DFT results

Compound & Symmetry & System & Theory & Total energy with respect to the P$\bar{3}$m1 configuration with 33% unlike-atom pairs [meV per atom] \\
\hline
Pb2GeSe3 & P-3m1 & P-3m1 order with 17% unlike pairs & PET-MAD-S 1.6 (machine-learned potential) & 1.202 \\
LaIn$_{2}$N$_{3}$ & P$\bar{3}$m1, No. 164 & P3m1 order with 17% unlike pairs & PBEsol & 36.05 \\